Computed values

DFT-LDA gives Mg2CdH6 in Fm-3m a DOS near E$_F$ (about ±0.2 eV) of 0.119 states/eV per atom.
GGA-PBEsol gives Cu$_6$AgNi in P2/m, no. 10 (5 GPa) a DOS near E$_F$ (about ±0.2 eV) of 0.359 states/eV per atom.
TPSS predicts that cubic double perovskite lead cobalt tungstate has a DOS near E$_F$ (about ±0.2 eV) of 0.458 states/eV per atom, a spin polarisation of the electronic states near the Fermi level of -99.96 % and a maximum local spin moment of 2.632 Bohr magnetons.
TPSS predicts that Zn$_4$AuHf in P6/mmm, no. 191 (uniaxial strain ε = -2.4% along [0001]) has a DOS near E$_F$ (about ±0.2 eV) of 0.351 states/eV per atom.
GGA-PBEsol predicts that Ni$_2$HfSb in Fm$\bar{3}$m, no. 225 has a DOS near E$_F$ (about ±0.2 eV) of 0.350 states/eV per atom and a Fermi-surface average of v$_F$ of 6.416 10⁵ m/s.
DFT-LDA gives Pb$_3$Sn$_2$Si$_3$ in Amm2, no. 38 ((001)-plane biaxial strain: +1.5%) (remark: doubtful: the k-mesh, or the interpolation on it, may be too coarse) a DOS near E$_F$ (about ±0.2 eV) of 0.151 states/eV per atom.
DFT-LDA predicts that Ti6CSe2 in C2/m (-3.6% biaxial strain in the (001) plane, other dimensions held) has a DOS near E$_F$ (about ±0.2 eV) of 0.640 states/eV per atom.
r2SCAN+SOC predicts that CoHf$_4$Zr in P4/mmm, no. 123 has a DOS near E$_F$ (about ±0.2 eV) of 1.048 states/eV per atom.
WC predicts that Zn$_6$CuRuSr$_2$ in C2/m, no. 12 ((001)-plane biaxial strain: +1%) has a DOS near E$_F$ (about ±0.2 eV) of 0.457 states/eV per atom.
PBEsol+D3 gives LaSb (lanthanum antimonide) in P4/mmm, no. 123 (remark: doubtful) a DOS near E$_F$ (about ±0.2 eV) of 0.470 states/eV per atom and a Fermi-surface average of v$_F$ of 4.001 10⁵ m/s.
HSE gives CuAl$_2$ in P$\bar{3}$m1, no. 164 a DOS near E$_F$ (about ±0.2 eV) of 0.245 states/eV per atom.
HISS+SOC gives InBi in P-6m2 a DOS near E$_F$ (about ±0.2 eV) of 0.493 states/eV per atom and a Fermi-surface average of v$_F$ of 10.14 10⁵ m/s.
HSE gives GeSi$_6$C in R3m, no. 160 a DOS near E$_F$ (about ±0.2 eV) of 0.020 states/eV per atom.
LAK predicts that Ce2AsCl2I in P4mm has a DOS near E$_F$ (about ±0.2 eV) of 1.683 states/eV per atom, a spin polarisation of the electronic states near the Fermi level of 99.28 % and a maximum local spin moment of 1.119 Bohr magnetons.
DFT-LDA predicts that CuCo$_2$Zr$_3$ in P4/mmm, no. 123 ((001)-plane biaxial strain: +1%) has a DOS near E$_F$ (about ±0.2 eV) of 0.945 states/eV per atom.
revTPSS predicts that PtTe2 in P-3m1 (+2% biaxial strain in the (0001) plane, other dimensions held) has a DOS near E$_F$ (about ±0.2 eV) of 0.420 states/eV per atom, a Fermi-surface average of v$_F$ of 5.123 10⁵ m/s, an E$_{strain}$ of 12.04 meV per atom and a mean in-plane stress (negative in compression) of 3.736 GPa.
r²SCAN gives CuAg6Sb2 in P-62m (remark: doubtful) a DOS near E$_F$ (about ±0.2 eV) of 0.319 states/eV per atom.
GGA-PBEsol predicts that Bi-IV in Cmce (-2% uniaxial strain along [010]) has a DOS near E$_F$ (about ±0.2 eV) of 0.553 states/eV per atom and a uniaxial stress (tension positive) of -0.996 GPa.
vdW-DF-cx gives Zr$_2$S$_3$Se in Fmm2, no. 42 a DOS near E$_F$ (about ±0.2 eV) of 0.452 states/eV per atom.
r²SCAN gives Co$_2$LaB$_2$ in I4/mmm, no. 139 (+3% [001] uniaxial strain, lateral dimensions fixed) a DOS near E$_F$ (about ±0.2 eV) of 0.441 states/eV per atom and a uniaxial stress (tension positive) of 5.500 GPa.
r²SCAN predicts that Cu4In3Sn3 in P3m1 (on the lattice of Au4In3Sn3) (remark: doubtful) has a DOS near E$_F$ (about ±0.2 eV) of 0.364 states/eV per atom.
r²SCAN gives AlCr$_4$Mn in F$\bar{4}$3m, no. 216 a DOS near E$_F$ (about ±0.2 eV) of 0.710 states/eV per atom, a spin polarisation of the electronic states near the Fermi level of 29.58 % and a maximum local spin moment of 3.049 Bohr magnetons.
optB86b-vdW predicts that MoPt2-type Ni$_2$V ((001) in-plane biaxial strain of +3.6%, no out-of-plane cell relaxation) has a DOS near E$_F$ (about ±0.2 eV) of 0.977 states/eV per atom and a Fermi-surface average of v$_F$ of 3.181 10⁵ m/s.
DFT-LDA predicts that ZrYBa$_2$O$_6$ in C2/m, no. 12 (20 GPa) (remark: doubtful: the average over energy may be far from the value at the Fermi level itself, and can even change the other way) has a DOS near E$_F$ (about ±0.2 eV) of 1.014 states/eV per atom.
HSE gives Al$_5$Rh$_2$Nb in Cm, no. 8 a DOS near E$_F$ (about ±0.2 eV) of 0.235 states/eV per atom.
GGA-PBEsol gives δ-tungsten mononitride in P$\bar{6}$m2, no. 187 (strained +6.75% in shear between [0001] and [1$\bar{1}$00]) a DOS near E$_F$ (about ±0.2 eV) of 0.528 states/eV per atom, a Fermi-surface average of v$_F$ of 6.547 10⁵ m/s, an E$_{strain}$ of 16.51 meV per atom and a stress in shear of 7.409 GPa.
r²SCAN predicts that InGa2NSb2 in Cm has a DOS near E$_F$ (about ±0.2 eV) of 0.140 states/eV per atom.
HSE predicts that Fe$_2$Si (diiron silicide) in P$\bar{3}$m1, no. 164 ((0001) in-plane biaxial strain of +1%, no out-of-plane cell relaxation) has a DOS near E$_F$ (about ±0.2 eV) of 0.361 states/eV per atom, a spin polarisation of the electronic states near the Fermi level of -29.31 % and a maximum local spin moment of 2.990 Bohr magnetons.
r²SCAN gives MoTaSi$_2$ in R$\bar{3}$m, no. 166 a DOS near E$_F$ (about ±0.2 eV) of 0.819 states/eV per atom and a Fermi-surface average of v$_F$ of 3.974 10⁵ m/s.
GGA-PBEsol gives Cd$_2$Cu$_2$SSe$_3$ in Cmmm, no. 65 a DOS near E$_F$ (about ±0.2 eV) of 0.488 states/eV per atom.
BEEF-vdW gives Mg2Ni2Al in Immm (+6.75% shear strain between [001] and [100]) a DOS near E$_F$ (about ±0.2 eV) of 0.447 states/eV per atom, an E$_{strain}$ of 9.026 meV per atom and a stress in shear of 2.787 GPa.
mBEEF gives Mn$_3$CrMo$_4$ in P4/mmm, no. 123 ((001)-plane biaxial strain: +3%) (remark: doubtful) a DOS near E$_F$ (about ±0.2 eV) of 0.921 states/eV per atom, a spin polarisation of the electronic states near the Fermi level of 37.63 % and a maximum local spin moment of 2.976 Bohr magnetons.